DFT results

crystal	space group	system	method	remark	result
IrAl	Pm-3m	Hf migration by the vacancy mechanism, on Al's site, paired with a vacancy of Al	optB86b-vdW on r²SCAN geometries	the same calculation in r2SCAN missed its lab check	diffusion activation energy at constant vacancy concentration 3.20 eV
amorphous Ga-Zn oxide (Ga:Zn = 1:5)	-	10 O atoms (those within 4 Å of the defect) at an O vacancy (charge +2; the missing O was bonded to 1 Ga and 3 Zn; nearest metals Zn at 2.3 Å, Zn at 2.4 Å, Zn at 2.5 Å, Ga at 3.1 Å and Zn at 3.4 Å)	r2SCAN meta-GGA	not checked against measurements; a learned potential made the glass; includes a lasting rearrangement of the glass; without the cell's charged background, about 0.2 eV higher per unit of positive charge	initial-state ⟨E_B(defect) − E_B(no defect)⟩ for the O 1s level of the same atoms 0.23 eV
self-supporting (011)-cut sheet of orthorhombic HfO2 (polar space group Pmn2_1, No. 31) made up of 5 layers of cations	-	indexed on a 3.4 × 5.1 × 3.8 Å cell, at -3% biaxial strain, bare, faces named by its polarization as cut	r²SCAN on r²SCAN+rVV10 geometries	not checked against measurements	total energy of the uncleaved crystal at matching strain relative to that of undeformed monoclinic bulk (space group P21/c) 219.2 meV per cation
amorphous In-Ga-Zn oxide (In:Ga:Zn = 1:1:2)	-	Ga atom (bonded to 4 O; 3.51 Å from the defect) at interstitial H (charge -1; as H on metal; nearest metals Ga at 1.7 Å, Zn at 1.8 Å, Zn at 2.3 Å, Ga at 2.4 Å and Ga at 3.5 Å)	HSE06 on r²SCAN geometries	such values missed their lab check; a learned potential made the glass; usually not the lowest form at this charge	C_Q(⁷¹Ga) -12.5 MHz